Calculated properties

Within PBE, monoclinic Ge4Si (001) in #12 (11.0 Å film with H-terminated surfaces) is found to have an IP of 4.8 eV.